Formula; Case; Functional; Remark; Quadrupole coupling C_Q of ¹⁷O [MHz]
amorphous InGaZnO4 (a-InGaZnO4); "O atom (bonded to 1 In and 2 Ga; 3.44 Å from the defect) at an O vacancy holding one H (charge +1; as H on metal; the missing O was bonded to 2 In and 1 Ga; nearest metals Ga at 1.9 Å, In at 2.1 Å, In at 2.7 Å, In at 3.5 Å and In at 3.6 Å)"; LAK on r2SCAN geometries; "such values missed their lab check; a learned potential made the glass"; 4.90